Calculated properties

Crystal & Symmetry & Theory & Modulus of elasticity in shear [GPa] & Young's modulus [GPa] \\
\hline
β-V$_4$As$_3$ & - & DFT-PBEsol & 87 & 224 \\
Al$_6$C$_3$N$_2$ & R$\bar{3}$m & DFT (r2SCAN) & 125 & 308 \\
MgGa2SiAs4 & I-42m & r2SCAN+rVV10 & 39 & 99 \\
Sr$_3$Ti$_3$O$_8$ & P4/mmm & DFT (r2SCAN) & 90 & 224 \\
PtTl3 & P6322 & DFT (r2SCAN) & 9 & 25 \\
K$_2$WSe$_4$ & Pnma & r2SCAN+rVV10 & 9 & 23 \\
CdAl$_4$As$_4$S & Cm & r2SCAN+rVV10 & 38 & 97 \\
LaRh$_4$Bi$_{12}$ & Im$\bar{3}$ & r2SCAN+rVV10 & 32 & 84 \\